When rock salt AlN with Sr on 8.33% of the cation sites and Zr on 8.33% of the cation sites (stress-free, one quasi-random Al40Sr4Zr4N48 cell) is calculated with HSE06 on r2SCAN+rVV10 geometries (remark: the same calculation in r2SCAN+rVV10 missed its lab check), the total energy relative to the wurtzite structure is 382.1 meV per formula unit.

When zinc blende GaN with Fe on 8.33% of the cation sites (stress-free, one quasi-random Ga44Fe4N48 cell) is calculated with r²SCAN (remark: not checked against measurements; an electronic state is unsure), the total energy relative to the wurtzite structure is 15.4 meV per formula unit.

We ran r²SCAN on In-Lu codoped zincblende AlN with 8.33% and 8.33% of the cations replaced, respectively (zero pressure, one Al40In4Lu4N48 SQS) (remark: not checked against measurements) and found that its total energy relative to the wurtzite structure is 51.5 meV per formula unit.

We ran HSE06 on r2SCAN+rVV10 geometries on rock salt GaN with Mg on 6.25% of the cation sites and W on 2.08% of the cation sites (stress-free, one quasi-random Ga44Mg3WN48 cell) (remark: the same calculation in r2SCAN+rVV10 missed its lab check) and found that its total energy relative to the wurtzite structure is 821.7 meV per formula unit.

When Sc-substituted ZnO in the zinc blende structure, 12.5% of cation sites, charge-balanced by empty cation sites (6.25% of cation sites) (zero pressure, one Zn39Sc6O48 SQS) is calculated with HSE06 on r2SCAN+rVV10 geometries (remark: not checked against measurements), the total energy relative to the wurtzite structure is 46.9 meV per formula unit.

When (Zn, Ge) co-doped layered hexagonal AlN with 4.17% Zn and 4.17% Ge on the cation sites, layers held flat (zero pressure, one Al44Zn2Ge2N48 SQS) is calculated with r²SCAN (remark: not checked against measurements), the total energy relative to the wurtzite structure is 262.6 meV per formula unit.

We ran HSE06 on r2SCAN+rVV10 geometries on Be-Hf codoped zincblende GaN with 25% and 25% of the cations replaced, respectively (zero pressure, one Ga24Be12Hf12N48 SQS) (remark: not checked against measurements) and found that its total energy relative to the wurtzite structure is 85.5 meV per formula unit.

When Si/C co-substituted zinc-blende Al0.75Sc0.25N with cation-site Si and anion-site C fractions of 4.17% and 4.17% respectively (zero pressure, one Al34Sc12Si2C2N46 SQS) is calculated with r2SCAN+rVV10 (remark: not checked against measurements), the total energy relative to the wurtzite structure is 95.0 meV per formula unit.